Calculations on SnGeSb4Te4S4 [Cm] with SevenNet-0 (machine-learned potential) (remark: doubtful: it includes the strain energy of another functional's geometry) yield a mixing energy relative to SnGeSb4Te8 and SnGeSb4S8 in the Cm structure of 22.26 meV atom⁻¹.